a-SnGaInO$_{x}$ (Sn:Ga:In = 39:37:24) was studied in r²SCAN+rVV10 (remark: a learned potential made the glass), where its high-frequency dielectric constant ε$_{∞}$ equals 4.18 and its total static dielectric constant equals 14.5.
a-Ti$_{0.67}$Nb$_{0.27}$Ta$_{0.06}$O$_{2.17}$ was studied in r²SCAN+rVV10 (remark: a learned potential made the glass), where its high-frequency dielectric constant ε$_{∞}$ equals 5.18 and its total static dielectric constant equals 29.9.
Within r²SCAN+rVV10, a-Se$_{0.46}$Te$_{0.28}$As$_{0.26}$ (remark: a learned potential made the glass) is found to have a high-frequency dielectric constant ε$_{∞}$ of 11.5 and a total static dielectric constant of 22.3.
amorphous silicon aluminum oxynitride (Si$_{0.53}$Al$_{0.47}$O$_{0.901}$N$_{0.576}$) was studied in r²SCAN+rVV10 (remark: a learned potential made the glass), where its high-frequency dielectric constant ε$_{∞}$ equals 3.18 and its total static dielectric constant equals 7.85.
a-Ta$_{0.52}$Sc$_{0.26}$Hf$_{0.17}$Si$_{0.05}$O$_{2.13}$ was studied in r²SCAN+rVV10 (remark: a learned potential made the glass), where its high-frequency dielectric constant ε$_{∞}$ equals 4.31 and its total static dielectric constant equals 20.3.
a-SiCNH (atomic ratio Si:C:N:H = 45:22:11:22, ρ = 2.372 g/cm³) was studied in r²SCAN+rVV10 (remark: a learned potential made the glass), where its high-frequency dielectric constant ε$_{∞}$ equals 6.49 and its total static dielectric constant equals 9.89.
amorphous Ta34Zr30Y20Sc16 oxide was studied in r²SCAN+rVV10 (remark: a learned potential made the glass), where its high-frequency dielectric constant ε$_{∞}$ equals 4.39 and its total static dielectric constant equals 19.6.
Within r²SCAN+rVV10, a-Sn$_{0.6}$In$_{0.2}$W$_{0.2}$O$_{2.1}$ (remark: a learned potential made the glass) is found to have a high-frequency dielectric constant ε$_{∞}$ of 4.28 and a total static dielectric constant of 15.9.
a-Si$_{0.95}$Ca$_{0.05}$O$_{x}$ was studied in r²SCAN+rVV10 (remark: a learned potential made the glass), where its high-frequency dielectric constant ε$_{∞}$ equals 2.22 and its total static dielectric constant equals 4.30.
amorphous Ga36In33Sn31 oxide was studied in r²SCAN+rVV10 (remark: a learned potential made the glass), where its high-frequency dielectric constant ε$_{∞}$ equals 4.11 and its total static dielectric constant equals 14.4.
amorphous As15Se85 was studied in r²SCAN+rVV10 (remark: a learned potential made the glass), where its high-frequency dielectric constant ε$_{∞}$ equals 7.71 and its total static dielectric constant equals 10.5.
amorphous B54Si46 oxynitride with 25% N was studied in r²SCAN+rVV10 (remark: a learned potential made the glass), where its high-frequency dielectric constant ε$_{∞}$ equals 2.48 and its total static dielectric constant equals 4.30.
Within r²SCAN+rVV10, amorphous Ti49Ta23Ge20Nb8 oxide (remark: a learned potential made the glass) is found to have a high-frequency dielectric constant ε$_{∞}$ of 4.41 and a total static dielectric constant of 18.5.
amorphous Nb66Ti21Ta13 oxide was studied in r²SCAN+rVV10 (remark: a learned potential made the glass), where its high-frequency dielectric constant ε$_{∞}$ equals 4.52 and its total static dielectric constant equals 25.3.
a-BNH (atomic ratio B:N:H = 64:29:7, ρ = 3.092 g/cm³) was studied in r²SCAN+rVV10 (remark: a learned potential made the glass; the glass is under strong stress), where its high-frequency dielectric constant ε$_{∞}$ equals 9.74 and its total static dielectric constant equals 14.8.
amorphous Si87Al13 oxynitride with 76% N was studied in r²SCAN+rVV10 (remark: a learned potential made the glass), where its high-frequency dielectric constant ε$_{∞}$ equals 3.72 and its total static dielectric constant equals 7.99.